r²SCAN run on amorphous Ga-Zn oxide (Ga:Zn = 1:1), O atom (bonded to 1 Ga and 3 Zn; 3.74 Å from the defect) at interstitial H (charge +1; as a hydroxyl; nearest metals Ga at 2.3 Å, Zn at 2.4 Å, Zn at 2.5 Å, Ga at 2.7 Å and Ga at 2.8 Å) (remark: not checked against measurements; a learned potential made the glass; without the cell's charged background, about 0.2 eV higher per unit of positive charge; with the core hole its sign may differ) finished: O 1s binding energy shift in the initial-state approximation, relative to the O mean in the pristine film = 0.30 eV, initial-state O 1s core-level shift (CLS) from the same atom's binding energy in the pristine structure = 0.11 eV
r²SCAN run on amorphous In-Ga-Zn oxide (In:Ga:Zn = 3:2:1), O atom (bonded to 1 In, 1 Ga and 1 Zn; 2.71 Å from the defect) at an O vacancy (charge 0; the missing O was bonded to 1 In, 2 Ga and 1 Zn; nearest metals In at 1.6 Å, Ga at 1.6 Å, Ga at 2.7 Å, Zn at 3.1 Å and Ga at 3.2 Å) (remark: not checked against measurements; a learned potential made the glass; the structure isn't a minimum in HSE06; with the core hole its sign may differ) finished: O 1s binding energy shift in the initial-state approximation, relative to the O mean in the pristine film = -0.12 eV, initial-state O 1s core-level shift (CLS) from the same atom's binding energy in the pristine structure = 0.05 eV
r²SCAN run on amorphous multicomponent oxide with In, Ga and Zn cations in a mole ratio of 5:1:6, O atom (bonded to 2 In and 2 Zn; 3.59 Å from the defect) (the higher in shift of 2 such) at interstitial H (charge -1; as a hydroxyl; nearest metals Zn at 2.3 Å, Zn at 2.4 Å, Zn at 2.5 Å, In at 2.5 Å and Zn at 2.8 Å) (remark: not checked against measurements; a learned potential made the glass; it may ionize in a larger cell; metals trap two of the electrons, and in HSE06 such forms are almost never as stable as charge +1; without the cell's charged background, about 0.2 eV higher per unit of positive charge; with the core hole its sign may differ) finished: O 1s binding energy shift in the initial-state approximation, relative to the O mean in the pristine film = -0.10 eV, initial-state O 1s core-level shift (CLS) from the same atom's binding energy in the pristine structure = 0.01 eV
r²SCAN run on amorphous In-Ga-Zn oxide (In:Ga:Zn = 1:2:1), O atom (bonded to 1 In, 2 Ga and 1 Zn; 2.70 Å from the defect) at an O vacancy holding two H (charge 0; as two H on metals; the missing O was bonded to 2 In, 1 Ga and 1 Zn; nearest metals Zn at 2.1 Å, In at 2.2 Å, Ga at 2.3 Å, In at 2.4 Å and In at 3.3 Å) (remark: not checked against measurements; a learned potential made the glass; with the core hole its sign may differ) finished: O 1s binding energy shift in the initial-state approximation, relative to the O mean in the pristine film = -0.07 eV, initial-state O 1s core-level shift (CLS) from the same atom's binding energy in the pristine structure = -0.16 eV
r²SCAN run on a-GaZnO (Ga:Zn = 2:1), O atom (bonded to 3 Ga; 2.62 Å from the defect) at an O vacancy holding one H (charge -1; as H on metal; the missing O was bonded to 3 Ga; nearest metals Ga at 1.2 Å, Ga at 1.8 Å, Ga at 2.8 Å, Ga at 2.9 Å and Zn at 3.5 Å) (remark: not checked against measurements; a learned potential made the glass; metals trap two of the electrons; without the cell's charged background, about 0.2 eV higher per unit of positive charge; with the core hole its sign may differ) finished: O 1s binding energy shift in the initial-state approximation, relative to the O mean in the pristine film = -0.12 eV, initial-state O 1s core-level shift (CLS) from the same atom's binding energy in the pristine structure = -0.33 eV
r²SCAN run on Ga2O3 (amorphous), O atom (bonded to 3 Ga; 2.87 Å from the defect) at interstitial H (charge -1; as a hydroxyl; nearest metals Ga at 2.4 Å, Ga at 2.5 Å, Ga at 2.7 Å, Ga at 2.7 Å and Ga at 2.8 Å) (remark: not checked against measurements; a learned potential made the glass; metals trap two of the electrons; without the cell's charged background, about 0.2 eV higher per unit of positive charge; with the core hole its sign may differ) finished: O 1s binding energy shift in the initial-state approximation, relative to the O mean in the pristine film = 0.03 eV, initial-state O 1s core-level shift (CLS) from the same atom's binding energy in the pristine structure = 0.02 eV
r²SCAN run on amorphous multicomponent oxide with In, Ga and Zn cations in a mole ratio of 4:1:1, O atom (bonded to 1 In, 1 Ga and 1 Zn; 2.88 Å from the defect) at interstitial H (charge -1; as a hydroxyl; nearest metals In at 2.4 Å, Ga at 2.5 Å, In at 2.5 Å, In at 2.6 Å and Zn at 2.7 Å) (remark: not checked against measurements; a learned potential made the glass; it may ionize in a larger cell; metals trap two of the electrons, and in HSE06 such forms are almost never as stable as charge +1; includes a lasting rearrangement of the glass; without the cell's charged background, about 0.2 eV higher per unit of positive charge; with the core hole its sign may differ) finished: O 1s binding energy shift in the initial-state approximation, relative to the O mean in the pristine film = 0.42 eV, initial-state O 1s core-level shift (CLS) from the same atom's binding energy in the pristine structure = 0.29 eV
r²SCAN run on a-InZnO (In:Zn = 2:1), O atom (neighbours Zn at 1.97 Å (which has 3 O), In at 2.15 Å (6 O), In at 2.15 Å (6 O), In at 2.31 Å (6 O); 2.7 Å from the defect) at interstitial H (charge -1; as H on metal; nearest metals Zn at 1.7 Å, In at 2.1 Å, In at 2.2 Å, In at 3.0 Å and In at 3.0 Å) (remark: not checked against measurements; a learned potential made the glass; usually not the lowest form at this charge; without the cell's charged background, about 0.2 eV higher per unit of positive charge; with the core hole its sign may differ) finished: O 1s binding energy shift in the initial-state approximation, relative to the O mean in the pristine film = -0.09 eV, initial-state O 1s core-level shift (CLS) from the same atom's binding energy in the pristine structure = -0.35 eV
r²SCAN run on amorphous multicomponent oxide with In, Ga and Zn cations in a mole ratio of 1:3:6, O atom (bonded to 1 Ga and 2 Zn; 2.55 Å from the defect) at an O vacancy holding two H (charge +2; as one H on metal and a hydroxyl; the missing O was bonded to 2 Ga and 1 Zn; nearest metals Ga at 1.8 Å, Ga at 1.9 Å, Zn at 2.6 Å, Zn at 3.2 Å and Ga at 3.4 Å) (remark: not checked against measurements; a learned potential made the glass; without the cell's charged background, about 0.2 eV higher per unit of positive charge; with the core hole its sign may differ) finished: O 1s binding energy shift in the initial-state approximation, relative to the O mean in the pristine film = -0.23 eV, initial-state O 1s core-level shift (CLS) from the same atom's binding energy in the pristine structure = 0.26 eV
r²SCAN run on a-GaZnO (Ga:Zn = 1:2), O atom (bonded to 4 Zn; 3.10 Å from the defect) at an O vacancy holding one H (charge +1; as H on metal; the missing O was bonded to 4 Zn; nearest metals Zn at 1.7 Å, Zn at 1.9 Å, Zn at 2.1 Å, Zn at 2.4 Å and Zn at 3.4 Å) (remark: not checked against measurements; a learned potential made the glass; without the cell's charged background, about 0.2 eV higher per unit of positive charge; with the core hole its sign may differ) finished: O 1s binding energy shift in the initial-state approximation, relative to the O mean in the pristine film = 0.85 eV, initial-state O 1s core-level shift (CLS) from the same atom's binding energy in the pristine structure = 0.04 eV
r²SCAN run on amorphous InGaZnO4 (cooled at 3 K/ps), O atom (bonded to 1 In, 1 Ga and 1 Zn; 3.46 Å from the defect) at an O vacancy (charge 0; the missing O was bonded to 1 In, 1 Ga and 1 Zn; nearest metals Zn at 1.5 Å, In at 1.6 Å, Ga at 2.6 Å, Ga at 3.3 Å and In at 3.7 Å) (remark: not checked against measurements; a learned potential made the glass; with the core hole its sign may differ) finished: O 1s binding energy shift in the initial-state approximation, relative to the O mean in the pristine film = 0.32 eV, initial-state O 1s core-level shift (CLS) from the same atom's binding energy in the pristine structure = -0.20 eV
r²SCAN run on a-InGaO (In:Ga = 1:2), O atom (bonded to 1 In and 2 Ga; 3.82 Å from the defect) at interstitial H (charge +1; as a hydroxyl; nearest metals Ga at 2.4 Å, In at 2.6 Å, In at 2.7 Å, In at 3.0 Å and Ga at 3.1 Å) (remark: not checked against measurements; a learned potential made the glass; without the cell's charged background, about 0.2 eV higher per unit of positive charge; with the core hole its sign may differ) finished: O 1s binding energy shift in the initial-state approximation, relative to the O mean in the pristine film = 0.62 eV, initial-state O 1s core-level shift (CLS) from the same atom's binding energy in the pristine structure = 0.11 eV